{"formula": "rock salt magnesia", "case": "nickel substitutional on magnesium (Ni_Mg), charge +1, spin 1/2, about D4h symmetry, nucleus: Mg with 6 O at 2.08 to 2.11 Å, 4.23 Å from the atom with the most spin, mean of 2 alike", "xc": "DFT-HSE06", "remark": "the isotropic part lacks core polarization", "isotropic ²⁵Mg hyperfine coupling a [MHz]": -1.94, "axial ²⁵Mg hyperfine coupling b (A∥ = a + 2b) [MHz]": -0.32}
{"formula": "monoclinic HfO2", "sg": "P21/c", "case": "Ca on Hf's site next to interstitial H, net spin 1 μB at charge 0 and 0 μB at charge -1", "xc": "DFT-r2SCAN", "remark": "one charge is never the lowest (negative U); the host also self-traps holes; from an extrapolated curve; such barriers missed their lab check, and real ones can be far lower", "classical capture barrier from the configuration-coordinate curves (hole capture at charge -1) [eV]": 0.17, "Marcus capture barrier (hole capture at charge -1) [eV]": 0.20}
{"formula": "Cl-terminated α-cristobalite SiO2(101) (4.9 Cl nm⁻²)", "case": "etch step (*O)3SiCl + HCl(g) → (*O)2SiCl2 + *OH (HCl breaking the Si-O back bond), 1.63 nm² supercell", "xc": "transition-state theory on RPBE//r²SCAN+rVV10", "remark": "r2SCAN+rVV10 missed its lab check on barriers", "log10 of the rate of crossing the barrier in s⁻¹ (from the gas at 1 Torr, per free site, 25 °C)": -32.2, "log10 of the rate of crossing the barrier in s⁻¹ (from the gas at 1 Torr, per free site, 250 °C)": -17.5, "log10 of the rate of crossing the barrier in s⁻¹ (from the gas at 1 Torr, per free site, 600 °C)": -9.6}
{"formula": "rearranged form of bare β-Si3N4(0001)", "case": "one impact of a neutral 25 eV He atom, incident along the normal, on a line that passes 1.78 Å from N 0.8 Å below the top and 0.46 Å from Si 1.9 Å below the top, slab at 0 K, at the moment of the greatest force on the projectile", "xc": "r²SCAN molecular dynamics", "remark": "the pseudopotentials make the closest collision's repulsion too low; one trajectory, not a mean", "distance from the projectile to the nearest Si atom [Å]": 0.89, "depth of the projectile (below the host's highest atom, negative above it) [Å]": 1.26, "kinetic energy of the projectile [eV]": 7.62}
{"formula": "hydroxylated w-ZnO(0001) with a bridging OH coverage of 5.6 nm⁻²", "case": "Zn atom (in C2H5OZn; bonded to O, and to 2 O of the surface) of the adsorbed product of the step O-ZnEt* + H2O2 → O-Zn(OEt)* + H2O (earlier: ZnEt2 binds at O-H and loses Et as C2H6), at a coverage of 0.92/nm²", "xc": "HSE06 ΔSCF on r²SCAN+rVV10 geometries", "remark": "its lab check passed, but had no case like this; the slab has an unscreened polarization field; the slab's own field lowers the top's lines by roughly 0.2 eV against the substrate's; the product may have lower forms", "core-level Zn 2p3/2 binding-energy shift (relative to the substrate's own line) [eV]": 0.48}
{"formula": "Pca2₁ ZrO2 with 6.25% Ga on cation sites, compensated by vacancies on 1.56% of O sites", "case": "uniform switching with polar-spacer interchange, (001) film, ε_biax = -3%, one quasirandom Zr30Ga2O63 cell", "xc": "DFT-r2SCAN", "remark": "the same calculation in r2SCAN+rVV10 missed its lab check; real films switch at far lower fields", "intrinsic coercive field from the path's steepest slope (forward) [MV/cm]": 8.6, "intrinsic coercive field from the path's steepest slope (backward) [MV/cm]": 5.0}
{"formula": "amorphous gallium-zinc oxide (5:1 Ga:Zn)", "case": "Ga atom (bonded to 5 O at 1.87 to 1.99 Å), pristine, quenched model 5", "xc": "DFT-r2SCAN", "remark": "such values missed their lab check; a learned potential made the glass", "quadrupole coupling C_Q of ⁷¹Ga [MHz]": 22.2, "field-gradient asymmetry η": 0.16}
{"formula": "metathesis reaction SiF4 + BCl3 → SiClF3 + BCl2F in the gas phase", "xc": "transition-state theory with Eckart tunneling on ωB97M-V//ωB97X-D3(BJ)", "remark": "not checked against measurements", "log10 of the rate constant in cm³ molecule⁻¹ s⁻¹ (100 °C, high-pressure limit)": -29.6, "log10 of the rate constant in cm³ molecule⁻¹ s⁻¹ (200 °C, high-pressure limit)": -26.3, "log10 of the rate constant in cm³ molecule⁻¹ s⁻¹ (300 °C, high-pressure limit)": -24.1, "log10 of the rate constant in cm³ molecule⁻¹ s⁻¹ (400 °C, high-pressure limit)": -22.5}
{"formula": "interstitial C near the polar-face SiO2/4H-SiC interfaces, model 3", "case": "3.6 Å into the 4H-SiC from interface 2, the C face, (000-1), of 4H-SiC against SiO2, bonded to 1 C + 3 Si at charge +2, bonded to 1 C + 3 Si at charge -2", "xc": "DFT-HSE06", "remark": "one site in one model; its depth differs with its charge; this method missed its lab check", "isotropic C-13 hyperfine coupling of the atom with the most spin (charge state -1) [MHz]": 66.4}
{"formula": "amorphous Al2O3 bearing 7.2 OH groups per square nanometer", "case": "surface Al atom (bonded to 4 O, and to N of the adsorbate; 1.8 Å below the adsorbate-free surface's top heavy atom) beside intact adsorbed Hf(NEtMe)4, at a coverage of 0.45/nm²", "xc": "PBEsol ΔSCF on r²SCAN+rVV10 geometries", "remark": "its lab check passed, but had no case like this; one small patch, and a learned potential made the glass; the surface is metastable, as it has a lower form; at best metastable, as a reacted form is lower", "core-level Al 2p3/2 binding-energy shift (relative to the substrate's own line) [eV]": 0.19}
{"formula": "amorphous In-Ga oxide (In:Ga = 1:5)", "case": "H atom (neighbours In at 1.72 Å (which has 5 O); nearest O at 2.34 and 2.51 Å) at interstitial H (charge -1; as H on metal; nearest metals In at 1.7 Å, Ga at 2.3 Å, Ga at 2.7 Å, Ga at 2.9 Å and Ga at 3.0 Å)", "xc": "LAK on r²SCAN geometries", "remark": "such values missed their lab check, which had only other elements; a learned potential made the glass; usually not the lowest form at this charge; includes a lasting rearrangement of the glass", "quadrupole coupling C_Q of ²H [MHz]": 0.072, "field-gradient asymmetry η": 0.08}
{"formula": "adsorbate-free Rh(111)", "case": "Br atom (bonded to Si, and to Rh of the surface; one of 3 alike) of intact adsorbed SiBr4, at a coverage of 1.01/nm²", "xc": "PBEsol ΔSCF on r²SCAN+rVV10 geometries", "remark": "its lab check passed, but had no case like this; at best metastable, as a reacted form is lower", "core-level Br 3d5/2 binding energy (from the Fermi level, calibrated to one measured line) [eV]": 70.16}